Computed values

Compound & Symmetry & Case & Functional & Remark & Vibrational frequency below which modes carry 50% of the phonon heat flux [THz] & Λ$_{ph}$ at 50% cumulative κ$_{ph}$ [nm] \\
\hline
4H-SiC & - & B substituting for C (B$_{C}$), 4H polytype, quasi-cubic (k) C site, charge -1, no free-carrier scattering, 1e20 defects/cm³, 300 K, relaxation-time approximation & HSE06 (partly with r2SCAN force constants) + T-matrix and Boltzmann transport & the same calculation in r2SCAN missed its lab check on dopants that give free carriers; the defect's scattering is probably a little low; the change in the bonds probably reaches beyond the atoms calculated & 4.7 & 1000 \\
GaInZnO$_{4}$ & #160 & gallium vacancies, ordered model, charge -3, no free-carrier scattering, 1e20 defects/cm³, 300 K, relaxation-time approximation & HSE06 (partly with r2SCAN force constants) + T-matrix and Boltzmann transport & the same calculation in r2SCAN missed its lab check on dopants that give free carriers; the defect's scattering is probably a little low; the real, disordered material conducts heat much less well; a lower structure may have been missed; this charge state may not be the stable one & 1.3 & 250 \\
MgO & - & S substituting for O (S$_{O}$), neutral, 1e20 defects/cm³, 300 K, relaxation-time approximation & r2SCAN + T-matrix and Boltzmann transport & this method missed its lab check & 5.5 & 40 \\
corundum-type Ga$_{2}$O$_{3}$ & - & F substituting for O (F$_{O}$), charge +1, no free-carrier scattering, 1e20 defects/cm³, 300 K, relaxation-time approximation & HSE06 (partly with r2SCAN force constants) + T-matrix and Boltzmann transport & the same calculation in r2SCAN missed its lab check on dopants that give free carriers; the defect's scattering is probably a little low & 2.6 & 60 \\